r2SCAN run on bcc Ta Σ3 (112)[1-10] symmetric tilt grain boundary containing C solute, one solute per 0.80 nm² of boundary area (remark: not checked against measurements; the host has moments that may be an artifact) finished: free-surface segregation energy from an interstitial site in bulk Ta (negative if bound) (solute left where the cleavage finds it) = -0.03 eV